Sn2Si3 [Imm2], shear strain of +1.5% between the [100] and [001] directions / PET-OMAD-S (machine-learned potential) / strain energy E_s: 0.664 meV/atom / shear component of the stress tensor: 0.548 GPa
SnPtS2Se2 [P2/m] / PBE+D3(BJ) / E_f: -0.45 eV/atom
CdIn2O4 [Imma], biaxial ε_∥ = -0.75%, (001) plane / MACE-MPA-0 (machine-learned potential) / strain energy E_s: 0.675 meV/atom / average in-plane stress (tensile positive): -1.012 GPa
Sn2SeTe [R-3m] / PBE / mass density: 6.092 g/cm³ / average nearest-neighbor distance: 3.083 Å / a: 4.410 Å / lattice parameter c: 21.56 Å / avg. NN distance at the Sn site (6 neighbors): 3.118 Å
zinc blende CdTe [F-43m] / PBEsol / Voigt-Reuss-Hill Poisson ratio ν_VRH: 0.345 / longitudinal sound speed in the polycrystalline material: 3.237 km/s / shear sound speed (polycrystalline): 1.573 km/s / Debye temperature (elastic): 162.7 K [measured: Poisson's ratio = 0.41 (zincblende), longitudinal speed of sound = 3.4 km/s (zincblende, 300 K), transverse speed of sound = 1.7 km/s (zincblende, 300 K), Debye temperature = 158 K (sphalerite, best fit to thermal property data)]
GeS, sheet, +1.5% biaxial strain in its plane / HSE06@PBE / E_vac − E_VBM: 5.63 eV
HfNb2 [Fd-3m] / SevenNet-l3i5 (machine-learned potential) (remark: without LO-TO splitting) / ω_max(Γ): 282 cm-1
In4P3N [P-43m], +1.6% biaxial strain parallel to (001), zero out-of-plane strain / PBE (remark: doubtful) / density of states N(E) averaged over approximately E_F ± 0.2 eV: 0.034 states/eV per atom
LiNiAlF6 [P321] / PBE+U / volume: 10.4 A^3/atom
Sn2SSe3, free-standing 2D crystal / LDA (remark: doubtful) / E_vac − E_VBM: 6.30 eV
Nb4S5Se3 [P3m1], biaxial ε_∥ = +2%, (0001) plane / rev-vdW-DF2 (remark: doubtful) / density of states N(E) averaged over approximately E_F ± 0.4 eV: 0.713 states/eV per atom
Tm4Ni2C5 [Pmm2] / PBE / E_f: -0.41 eV/atom